Within DFT-PBEsol, a (110) slab of Ba₂SrZn (P4mm, No. 99) (5.7 Å slab) is found to have a N(E) within ~0.2 eV of EF of 1.290 states/eV per atom. A (010) slab of Ir₂Rh₃ (P2₁/m, No. 11) (7.6 Å slab) was studied in hybrid DFT (HSE06), where its N(E) within ~0.2 eV of EF equals 1.233 states/eV per atom. Within DFT-PBEsol, the (010) surface of RuCrP2 (Pmc21) (12.2 Å film) is found to have a N(E) within ~0.2 eV of EF of 0.965 states/eV per atom. A sheet of 2H-NbTe₂ (3-layer slab) was studied in BEEF-vdW, where its N(E) within ~0.2 eV of EF equals 1.024 states/eV per atom.